At the transition-state theory on r2SCAN+rVV10 level, the reaction [C2H5S]* + Ru(tmm)(CO)3 → [C2H5S]Ru(tmm)(CO)2* + CO (Ru(tmm)(CO)3 = tricarbonyl(trimethylenemethane)ruthenium) at a full inhibitor layer of diethyl disulfide (bound by Et2S2 → 2 C2H5S*; 2.5 per nm²) on clean ruthenium (0001) surface (1.57 nm² cell, gas at 10 Pa) (remark: not checked against measurements; from a constrained structure, not a true saddle; with estimated vibrations) shows a log10(A / s⁻¹) for the reaction from the adsorbed state at 250 °C of 12.5 and a log10 of the first-order rate constant for reaction of the adsorbed species, in s⁻¹, at 250 °C of -17.9.